VTaAs2Br2, sheet, +1% biaxial strain in its plane by PBEsol => average nearest-neighbor distance 2.531 Å, vertical distance between the top and bottom atoms 3.348 Å, smallest first-neighbour distance of vanadium 2.485 Å, largest V–ligand distance in the first coordination shell 2.600 Å